Ba1 La1 Mg2 Mn1 (P4/mmm, No. 123); GGA-PBEsol; heat of formation: 0.19 eV/atom
Ge1 S1 Se1 Sn1 (Pm, No. 6); rev-vdW-DF2; heat of formation: -0.42 eV/atom